DFT results

With HSE06 on r²SCAN+rVV10 geometries, we obtain for the 180° domain wall on (21-30) in wurtzite CdSe (an IDB* with a kink every 2½ cells, whose step moves those kinks) (remark: not checked against measurements; small changes of the gap are unreliable) a calculated band gap (of a single domain, on the supercell's k-mesh) of 1.53 eV, a calculated band gap (with the walls, on the supercell's k-mesh) of 1.56 eV, a VBM shift relative to a single domain of 0.00 eV and a conduction band minimum relative to that of a single domain of 0.03 eV. Calculations on V_Ga-W_In in monoclinic IGZO in P2/m, monoclinic (Ga and Zn ordered in rows, charge +1, spin 1/2, on the In site with 6 O at a mean 2.19 Å, about C1 symmetry, nucleus: O with 2 Ga at 1.88 to 1.91 Å and 1 Zn at 2.00 Å, 2.59 Å from the atom with the most spin) with DFT-HSE06 (remark: not fully relaxed) yield a smallest-magnitude principal value of the ¹⁷O hyperfine tensor of -0.15 MHz, a ¹⁷O A-tensor eigenvalue of intermediate magnitude of -0.42 MHz, a principal component of A(¹⁷O) with the largest absolute value of -20.7 MHz and an A_iso^core(¹⁷O) of 5.24 MHz. With r²SCAN+rVV10, we obtain for a 4-atom Ru cluster on monolayer h-BN (lowest flat-lying form) a smallest Ru-Ru separation within the cluster of 2.24 Å, a min. distance to a surface boron atom of 2.14 Å, a Bader charge transfer from the cluster to the support (positive when the cluster loses electrons) of 0.28 e, a μ_spin(cluster), Hirshfeld of 1.9 Bohr magnetons and a binding energy of the cluster to the surface, relative to the free cluster in the same frozen geometry (positive if bound) of 1.19 eV. With r²SCAN + T-matrix and Boltzmann transport, we obtain for an In_B center in cubic boron phosphide (charge state q = 0) (remark: this method missed its lab check) a defect concentration at which κ_latt(300 K) is 10% below its defect-free value of 1.1e+18 per cm³ and a defect concentration at which κ_latt(300 K) is 50% below its defect-free value of 2.7e+19 per cm³. With HSE06-D3(BJ)//r²SCAN+rVV10, we obtain for the reaction Ga(acnac)* + F* + Hacnac(g) → Ga(acnac)2* + HF(g) (acnac = 4-iminopent-2-en-2-olate) at a top Ga atom (originally bonded to 3 F and 2 O) on F-terminated β-Ga2O3(010) (11.6 F/nm²) (1.37 nm² slab cell) (remark: not checked against measurements; a state may be metastable; the surface is metastable, as it has a lower form) a reaction energy for uptake of the ligand of -0.38 eV. With PBEsol ΔSCF on r²SCAN+rVV10 geometries, we obtain for a C atom (in CH3Ga; bonded to 3 H and Ga) of reacted GaMe3 (split into CH3Ga (on Al and N) and 2 × CH3 (on Al)) on clean (10-10) surface of AlN (at a coverage of 1.08/nm²) (remark: not checked against measurements; other products may be lower) a chemical shift ΔEb of the C 1s core level relative to C with 3 H and one Ga as bonded neighbours in an isolated Ga(CH3)3 molecule of -0.10 eV. With rev-vdW-DF2, we obtain for an ordered monolayer of the thiol C11H24OS (R-SH → RS* + ½ H2, R = 11-hydroxyundecyl) on (0001) face of bare ruthenium (packing density 3.97 molecules/nm², 1 per supercell) (remark: this kind of calculation missed its lab check) a monolayer height, measured from the uncoated surface's highest atom to the molecules' highest atom with H omitted of 12.3 Å. Calculations on cubic Rh3V in Pm-3m, cubic with DFT-r2SCAN (remark: not checked against measurements) yield an areal ballistic conductance for transport normal to the (001) plane of 0.843 ×10¹⁵ S/m², an areal ballistic conductance for transport normal to the (110) plane of 0.785 ×10¹⁵ S/m², an areal ballistic conductance for transport normal to the (111) plane of 0.802 ×10¹⁵ S/m² and an orientation-averaged ballistic conductance per unit area of 0.809 ×10¹⁵ S/m². Calculations on the polar Pca2₁ phase of Hf0.5Zr0.5O2 with 6.25 cat.% Eu and compensating vacancies on 1.56% of O sites (fully relaxed Hf15Zr15Eu2O63 supercell, one special quasi-random structure) with DFT-PBEsol (remark: not checked against measurements) yield a mean high-frequency relative permittivity of 5.26. With LC-ωPBE-D3(BJ)/SMD//B3LYP-D4, we obtain for HCl-induced Zr–O bond scission in Zr(OH)3-OSi(OH)3 (a cluster representing zirconium silicate) in water (with 3 extra waters treated explicitly, 1 mol L⁻¹ preassembled etchant, metal first coordinates the incoming group) (remark: this method missed its lab check; the vibrations don't confirm a saddle; the metal has fewer neighbors than in many solids, so may react far more easily than its film; the metal may hold too few waters; ωB97M-V's barriers on metals are below measured ones; forms with a further bridge, which can be much lower, were left out) a largest free energy barrier at 25 °C measured from the reactants or any preceding minimum of 67.6 kJ mol⁻¹ and a log10 of the reaction rate per bond in 1/s from the Eyring equation at 25 °C with the preassociated etchant complex at 1 M of 0.9. With DFT-r2SCAN, we obtain for Ce-substituted Pca2₁ ZrO2, 12.5% of cation sites (0 GPa, one Zr28Ce4O64 quasirandom supercell, lowest of the unconstrained ferroelectric switching paths found, 32 formula units) (remark: not checked against measurements) an energy barrier to polarisation reversal, ΔEb of 22.5 meV per formula unit. With DFT-HSE06, we obtain for an O atom (bonded to 2 Si at 1.63 Å with an angle of 135°; 2.9 Å into the amorphous SiO2 from the Si/SiO2 interface at the channel's upper face) in a stack of (001) silicon with HfO2 over an interlayer of SiO2 (remark: one small model of the interface) a q_O (IAO, ground state) of -0.92 e. Calculations on 3C-SiC (F-43m) with Bi on 6.25% of the Si sites (3.0×10²¹ cm⁻³) (periodic array of neutral dopants, at the undoped r2SCAN lattice, no spin-orbit coupling) with LAK on r²SCAN geometries (remark: not checked against measurements) yield a rigid-band Fermi level above the CBM of the pristine host at the same electron density of 0.940 eV and an electronic density of states at EF from the undoped band structure, rigidly filled with the same number of conduction electrons of 5.6e+21 per eV per cm³. With r²SCAN+rVV10, we obtain for CO2 adsorbed on Si(100)-(2×1), with one H on each dimer atom (coverage 0.85 per nm², intact) (remark: at best metastable, as a reacted form is lower in r2SCAN+rVV10) a surface deformation energy of 0.00 eV, an energy cost of distorting the adsorbate from its free geometry to its adsorbed geometry of 0.00 eV, an interaction energy of the deformed adsorbate and surface of -0.18 eV, a nonlocal dispersion contribution to the adsorption energy of -0.12 eV, a ΔZPE of adsorption of 0.01 eV and a maximum harmonic frequency of the adsorbate of 2407 cm⁻¹. Calculations on the H-transfer step from adsorbed CH3NH to the W(110) surface, CH3NH* → CH3N* + H* with optB88-vdW//rev-vdW-DF2 (remark: the same calculation in rev-vdW-DF2 missed its lab check) yield a forward activation barrier from the adsorbed reactant of 0.49 eV. Calculations on the reaction AlHMe2 → C2H6Al* + H* (by C-H scission, with the H going to the surface's N; AlHMe2 = hydridodimethylaluminium) on bare TiN(100) slab (A = 1.16 nm², P = 10 Pa) with transition-state theory on optB88-vdW//r²SCAN+rVV10 (remark: r2SCAN+rVV10 missed its lab check on sticking probabilities; the product can fall back, so it assumes a further step that takes 1 s; with estimated vibrations) yield a lg(r_net / s⁻¹) per site, competing pathways excluded, T = 150 °C of -17.0, a lg(r_net / s⁻¹) per site, competing pathways excluded, T = 250 °C of -13.9, a lg(r_net / s⁻¹) per site, competing pathways excluded, T = 350 °C of -11.8 and a lg(r_net / s⁻¹) per site, competing pathways excluded, T = 450 °C of -10.3. Calculations on the gas-phase reaction Ti(NiPr2)4 → TiH(NiPr2)3 + iPrN=CMe2 with ωB97M-V//PBE0-D3(BJ) (remark: not checked against measurements) yield a one-step activation enthalpy at 298 K of 194.6 kJ mol⁻¹, an activation Gibbs energy ΔG‡ at 298 K and 1 bar for a single step of 191 kJ mol⁻¹, an activation Gibbs energy ΔG‡ at 500 K and 1 bar for a single step of 190 kJ mol⁻¹ and an activation Gibbs energy ΔG‡ at 700 K and 1 bar for a single step of 188 kJ mol⁻¹. With r²SCAN+rVV10, we obtain for HfCl4 adsorbed on a full inhibitor layer of HCOOH (bound by HCOOH + NH2* → CHO2* + NH3; 4.3 per nm²) on amorphous Si3N4 with 4.3×10¹⁴ cm⁻² NH2 and 4.3×10¹⁴ cm⁻² NH (in-plane cell area 1.16 nm²) (remark: one patch of a glass that a learned potential made; the slab has a lower form) a d_min(Cl_molecule–H_surface) of 2.35 Å, a d_min(Hf_molecule–O_inhibitor) of 2.26 Å, a height of the precursor Hf atom above the topmost heavy atom of the undisturbed layer of 1.2 Å and a net QTAIM (Bader) charge of the adsorbed species of -0.07 e. With DFT-r2SCAN, we obtain for an In atom (neighbours O at 2.05, 2.10, 2.11, 2.24 and 2.27 Å; nearest metal Ga at 3.03 Å; 4.26 Å from the defect) at an O vacancy (charge +1; the missing O was bonded to 1 In and 2 Zn; nearest metals In at 2.0 Å, Zn at 2.0 Å, Zn at 2.5 Å, In at 3.4 Å and In at 3.4 Å) in amorphous 1:3:2 indium-gallium-zinc oxide (remark: not checked against measurements; a learned potential made the glass; this method's Ga and In couplings were 30 to 70% too small in two measured radicals; the isotropic part lacks core polarization; this form is never the stable one in HSE06) an isotropic part of the ¹¹⁵In hyperfine tensor of 56.4 MHz, a ¹¹⁵In HFCC (smallest-magnitude principal component) of 55.8 MHz, an A_mid(¹¹⁵In) (hyperfine principal value of intermediate magnitude) of 56.3 MHz and a largest-magnitude eigenvalue of the In-115 hyperfine matrix of 57.1 MHz. With optB88-vdW//rev-vdW-DF2, we obtain for the reaction Pt(MeCp)(CH3)2* → Pt(MeCp)(CH3)* + CH3* on Pt(111) (remark: this method puts whole depositions too far uphill) a ΔEr (each adsorbed species calculated separately) of -0.26 eV. With BEEF-vdW on rescaled rev-vdW-DF2 geometries, we obtain for Ge substituting for one Si atom in the topmost atomic layer of Si-terminated C54 TiSi2(111) (cell edges a₀ < b₀ < c₀) (remark: the same calculation in rev-vdW-DF2 missed its lab check on pure metals; the clean surface is partly reconstructed) a Ge-for-Si substitution energy vs. solid germanium and silicon of -0.28 eV and a ΔE_seg (this site minus the equivalent site at 4.4 Å depth) of -0.68 eV. Calculations on defect-pyrochlore BiScO3 (stress-free) with DFT-PBEsol (remark: not checked against measurements; the defect-pyrochlore cell is partly reconstructed; the defect-pyrochlore cell's phonons weren't tested) yield an energy relative to perovskite of 561.9 meV per formula unit. Calculations on the aqueous reaction H2O + H8Si4 (SMILES [SiH2]1[SiH2][SiH2][SiH2]1) → SiH2(OH)(SiH2SiH2SiH3) (undissociated molecules at 1 mol/L in pure water, no explicit solvent) with DLPNO-CCSD(T)/CBS//B3LYP-D4 plus ωB97M-V/SMD solvation (remark: checked against only a few measurements) yield a Gibbs free energy of reaction at 25 °C of -89.4 kJ mol⁻¹. With DFT-HSE06, we obtain for a Mo_Hf center in monoclinic hafnium oxide in P2_1/c, monoclinic (charge -3, spin 1/2, about C1 symmetry, nucleus: O with 3 Hf at 2.08 to 2.14 Å, 2.77 Å from the atom with the most spin) (remark: this charge is never the stable one) an integrated p spin density inside the atomic PAW sphere of 0.013 electrons. Calculations on a 180° ferroelectric domain wall lying in the (21-30) plane of wurtzite ZnS (IDB* inversion domain boundary, kinks every 2½ unit cells, wall step by motion of these kinks, biaxial strain of +2% normal to the c axis) with DFT-PBEsol (remark: not checked against measurements) yield an areal energy density of the domain wall of 149.7 mJ/m², an energy barrier for domain-wall motion by one step, per unit area of 79.4 mJ/m² and a difference in polarization between the domains on either side of the wall of 122.8 μC cm⁻². Calculations on the aqueous conversion of [RuO(HO2)(O2)(OH)(H2O)2] and H2O2 into [RuO(HO2)2(O2)(H2O)] with elimination of 2 H2O (ligand, in any protonation state: peroxide) with r²SCAN-D4/SMD//B3LYP-D4 with 12 explicit outer waters (remark: not checked against measurements, and ωB97M-V/SMD's mean absolute error on binding constants is 1.8 log units; a ligand is largely a radical, so the oxidation state is only formal; a structure keeps a stray imaginary mode) yield a log10(Keq) at T = 25 °C of 5.7. With r²SCAN+rVV10//rev-vdW-DF2, we obtain for fluorine adatom layer on the silicon-terminated TaSi2(10-12) surface (slab cell with a surface area of 1.53 nm²) (remark: not checked against measurements; the surface itself rearranges; at best metastable in rev-vdW-DF2; lies above a mixture of thinner and denser layers in rev-vdW-DF2) an integral formation energy per adsorbate at 13.8 nm⁻², referred to gaseous F2 of -4.09 eV. Calculations on an MFM capacitor at V = 0 (film: Pca21 Hf0.5Zr0.5O2 (001), both electrodes: TiN (111) with Ti termination) (8 cation planes thick, ordered alloy, rock-salt TiN strained to fit the film, abrupt single-domain model, polarization counted from cubic fluorite, with 1 O added for each outermost cation at its top interface, polarized away from the top interface) with RPBE on r²SCAN+rVV10 geometries (remark: not checked against measurements; the film became distorted at an interface) yield an E⊥ in the film (normal to the film plane, negative if opposing P) of -5.3 MV/cm. Calculations on the reaction O-H* + Ru(acac)3 → O-Ru(acac)2* + Hacac (Ru(acac)3 = tris(acetylacetonato)ruthenium) at a full inhibitor layer of (dimethylamino)trimethylsilane (bound by SiMe3(NMe2) + H* → SiC3H9* + C2H7N; 2.8 per nm²) on a-SiO2 (4.1 OH/nm²) (A = 1.45 nm², P = 10 Pa) with transition-state theory on HSE06-D3(BJ)//r²SCAN+rVV10 (remark: not checked against measurements; crowded by its periodic images; from a constrained structure, not a true saddle; one patch of a glass that a learned potential made; the final products' energy is unknown; the slab has a lower form; with estimated vibrations) yield a lg(r_net / s⁻¹) per site, competing pathways excluded, T = 150 °C of -42.6, a lg(r_net / s⁻¹) per site, competing pathways excluded, T = 250 °C of -35.4 and a lg(r_net / s⁻¹) per site, competing pathways excluded, T = 350 °C of -30.5. Calculations on interstitial O in monoclinic ZrO2 in P21/c (charge 0, on the O site with 3 Zr at 2.05 to 2.16 Å, atom: O with 1 O at 1.48 Å and 3 Zr at 2.20 to 2.39 Å, part of the defect) with PBEsol ΔSCF on r²SCAN geometries (remark: such values missed their lab check) yield an O 1s XPS chemical shift vs. the mean of all oxygen sites in the defect-free crystal of 2.25 eV. With r²SCAN+rVV10, we obtain for initially unpassivated nickel (100) surface with nitrogen adsorbed to an areal density of 1.0 atoms/nm² (0.96 nm² slab cell) (remark: its electronic state is in doubt) a total number of ruptured back bonds in the cell of 0.0. With rev-vdW-DF2, we obtain for Al(Me-amd)I2 adsorbed on Al/Co-terminated CoAl(110) (Me-amd: N,N'-dimethylacetamidinate) (remark: this method missed its lab check on binding energies; an adsorbate has partly split) a harmonic Gibbs free energy of adsorption at 10 Pa and 200 °C of -2.05 eV, a harmonic Gibbs free energy of adsorption at 10 Pa and 300 °C of -1.76 eV and a harmonic Gibbs free energy of adsorption at 10 Pa and 400 °C of -1.47 eV.